At the r2SCAN+rVV10 with HSE06 band edges level, the Fm-3m HfO2(111)/P2_1/m V2O5(001) heterointerface shows a valence-band offset (HfO2 minus V2O5) of 1.83 eV and a conduction-band offset (HfO2 minus V2O5) of 4.43 eV. According to r2SCAN+rVV10 with HSE06 band edges, the P-3m1 HfSe2(0001)/C2/c Ta2O5(110) heterointerface has a valence-band offset (HfSe2 minus Ta2O5) of 0.859 eV and a conduction-band offset (HfSe2 minus Ta2O5) of -2.83 eV. At the r2SCAN+rVV10 with HSE06 band edges level, the Pbcn BiVO4(001)/Pnnm RuP2(001) heterointerface shows a valence-band offset (BiVO4 minus RuP2) of -2.66 eV and a conduction-band offset (BiVO4 minus RuP2) of -0.153 eV. According to r2SCAN+rVV10 with HSE06 band edges, F-43m ZnSe(110) on Cc BiScO3(010) has a valence-band offset (ZnSe minus BiScO3) of 1.29 eV and a conduction-band offset (ZnSe minus BiScO3) of 0.0495 eV. According to r2SCAN+rVV10 with HSE06 band edges, the R-3m CdCl2(0001)/Fd-3m Ge(100) heterointerface, lattice match 2 has a valence-band offset (CdCl2 minus Ge) of -4.41 eV and a conduction-band offset (CdCl2 minus Ge) of -0.224 eV. According to r2SCAN+rVV10 with HSE06 band edges, Pnnm CaCl2(100) on Pnma YF3(010) has a valence-band offset (CaCl2 minus YF3) of 2.61 eV and a conduction-band offset (CaCl2 minus YF3) of -0.656 eV. At the r2SCAN+rVV10 with HSE06 band edges level, the F-43m ZnS(110)/F-43m CuCl(110) heterointerface shows a valence-band offset (ZnS minus CuCl) of -0.918 eV and a conduction-band offset (ZnS minus CuCl) of 0.122 eV. According to r2SCAN+rVV10 with HSE06 band edges, the Fm-3m CdF2(110)/Cmc2_1 Bi2SiO5(100) heterointerface has a valence-band offset (CdF2 minus Bi2SiO5) of -2.42 eV and a conduction-band offset (CdF2 minus Bi2SiO5) of -0.937 eV. According to r2SCAN+rVV10 with HSE06 band edges, the Fm-3m Ar(111)/P2_1/c ZrO2(110) heterointerface has a valence-band offset (Ar minus ZrO2) of -4.48 eV and a conduction-band offset (Ar minus ZrO2) of 0.727 eV. At the r2SCAN+rVV10 with HSE06 band edges level, Pnma MoO3(100) on Fm-3m KCl(110) shows a valence-band offset (MoO3 minus KCl) of -1.80 eV and a conduction-band offset (MoO3 minus KCl) of -5.19 eV. At the r2SCAN+rVV10 with HSE06 band edges level, the Fm-3m MgO(100)/F-43m ZnTe(100) heterointerface, lattice match 2 shows a valence-band offset (MgO minus ZnTe) of -2.71 eV and a conduction-band offset (MgO minus ZnTe) of 1.95 eV. At the r2SCAN+rVV10 with HSE06 band edges level, the Fm-3m SrF2(110)/F-43m CdS(110) heterointerface shows a valence-band offset (SrF2 minus CdS) of -3.56 eV and a conduction-band offset (SrF2 minus CdS) of 3.40 eV. According to r2SCAN+rVV10 with HSE06 band edges, the R-3m KLaO2(0001)/Ama2 Sr2SnS4(010) heterointerface has a valence-band offset (KLaO2 minus Sr2SnS4) of 0.718 eV and a conduction-band offset (KLaO2 minus Sr2SnS4) of 2.26 eV. At the r2SCAN+rVV10 with HSE06 band edges level, C2/c BiO2(100) on I4/mmm BaO2(001) shows a valence-band offset (BiO2 minus BaO2) of -1.31 eV and a conduction-band offset (BiO2 minus BaO2) of -2.86 eV. At the r2SCAN+rVV10 with HSE06 band edges level, the P6_3/mmc WSe2(0001)/P6_3/mmc Al5C3N(0001) heterointerface shows a valence-band offset (WSe2 minus Al5C3N) of -0.443 eV and a conduction-band offset (WSe2 minus Al5C3N) of -1.33 eV. At the r2SCAN+rVV10 with HSE06 band edges level, Pm-3m KMgF3(100) on I41/a SrWO4(001) shows a valence-band offset (KMgF3 minus SrWO4) of -0.587 eV and a conduction-band offset (KMgF3 minus SrWO4) of 3.26 eV. At the r2SCAN+rVV10 with HSE06 band edges level, I-42m Zr3GeO8(001) on Fm-3m NdN(100) (remark: 4f levels left out) shows a valence-band offset (Zr3GeO8 minus NdN) of -2.86 eV and a conduction-band offset (Zr3GeO8 minus NdN) of 2.36 eV. According to r2SCAN+rVV10 with HSE06 band edges, the Pnma CaTiO3(010)/P4_2/nmc ZrO2(100) heterointerface has a valence-band offset (CaTiO3 minus ZrO2) of 0.475 eV and a conduction-band offset (CaTiO3 minus ZrO2) of -1.29 eV. At the r2SCAN+rVV10 with HSE06 band edges level, the Fm-3m SrSe(100)/Pnnm In4Te3(010) heterointerface shows a valence-band offset (SrSe minus In4Te3) of -1.24 eV and a conduction-band offset (SrSe minus In4Te3) of 1.23 eV. According to r2SCAN+rVV10 with HSE06 band edges, the Fm-3m NaBr(110)/Fddd Sc2Te3(001) heterointerface has a valence-band offset (NaBr minus Sc2Te3) of -3.56 eV and a conduction-band offset (NaBr minus Sc2Te3) of 1.45 eV. According to r2SCAN+rVV10 with HSE06 band edges, the Fm-3m LiCl(100)/F-43m AlP(110) heterointerface, lattice match 2 has a valence-band offset (LiCl minus AlP) of -2.80 eV and a conduction-band offset (LiCl minus AlP) of 2.83 eV. At the r2SCAN+rVV10 with HSE06 band edges level, P21/c LaVO4(001) on P21/m PbTi3O7(001) shows a valence-band offset (LaVO4 minus PbTi3O7) of -2.12 eV and a conduction-band offset (LaVO4 minus PbTi3O7) of -0.285 eV. According to r2SCAN+rVV10 with HSE06 band edges, the Fm-3m K2Te(110)/Fm-3m Rb2Se(110) heterointerface, lattice match 2 has a valence-band offset (K2Te minus Rb2Se) of 0.262 eV and a conduction-band offset (K2Te minus Rb2Se) of 0.412 eV. According to r2SCAN+rVV10 with HSE06 band edges, the P-4m2 InGaAs2(001) [zincblende (100)]/Pnma CuSbS2(001) heterointerface has a valence-band offset (InGaAs2 minus CuSbS2) of 0.745 eV and a conduction-band offset (InGaAs2 minus CuSbS2) of -0.335 eV. As measured, the interface of GaN with Al2O3 has a valence band offset of 1.8 eV (GaN's edge is the higher, plasma-enhanced ALD film, in situ XPS/UPS) and a conduction band offset of 2.2 eV (Al2O3's edge is the higher, (0001) face, on GaN (0001), photoemission). According to r2SCAN+rVV10 with HSE06 band edges, the P6_3mc GaN(10-10)/R-3c Al2O3(01-12) heterointerface has a valence-band offset (GaN minus Al2O3) of 2.00 eV and a conduction-band offset (GaN minus Al2O3) of -2.99 eV. At the r2SCAN+rVV10 with HSE06 band edges level, the Fm-3m LiF(100)/Fm-3m KBr(110) heterointerface, lattice match 2 shows a valence-band offset (LiF minus KBr) of -2.88 eV and a conduction-band offset (LiF minus KBr) of 3.45 eV. At the r2SCAN+rVV10 with HSE06 band edges level, the P4/nmm PbClF(001)/I4/mmm CaO2(001) heterointerface shows a valence-band offset (PbClF minus CaO2) of -1.52 eV and a conduction-band offset (PbClF minus CaO2) of -2.35 eV. At the r2SCAN+rVV10 with HSE06 band edges level, the C2/c Y2GeO5(20-1)/R-3m RbTmO2(0001) heterointerface (remark: 4f levels left out) shows a valence-band offset (Y2GeO5 minus RbTmO2) of -4.49 eV and a conduction-band offset (Y2GeO5 minus RbTmO2) of -3.74 eV. According to r2SCAN+rVV10 with HSE06 band edges, the Ia-3 Sc2O3(100)/Fm-3m BaS(100) heterointerface has a valence-band offset (Sc2O3 minus BaS) of -1.84 eV and a conduction-band offset (Sc2O3 minus BaS) of 0.783 eV. At the r2SCAN+rVV10 with HSE06 band edges level, the Fm-3m RbBr(110)/R-3m RbLaSe2(10-14) heterointerface shows a valence-band offset (RbBr minus RbLaSe2) of -1.68 eV and a conduction-band offset (RbBr minus RbLaSe2) of 0.811 eV. According to r2SCAN+rVV10 with HSE06 band edges, the P6_3/mmc BN(0001)/F-43m CdS(110) heterointerface has a valence-band offset (BN minus CdS) of 0.0270 eV and a conduction-band offset (BN minus CdS) of 3.43 eV. At the r2SCAN+rVV10 with HSE06 band edges level, the Fm-3m CaO(100)/F-43m CdTe(110) heterointerface, lattice match 2 shows a valence-band offset (CaO minus CdTe) of -0.831 eV and a conduction-band offset (CaO minus CdTe) of 3.19 eV.